CaCdZn (Ima2) (-1.5% biaxial strain in the (001) plane) was studied in PET-OMAD-S (machine-learned potential), where its atomic volume equals 22.3 Å^3/atom.
Within GGA-PBEsol, C2Ge2Si3Zr (R3m) (at 8 GPa) is found to have an atomic volume of 14.0 Å^3/atom.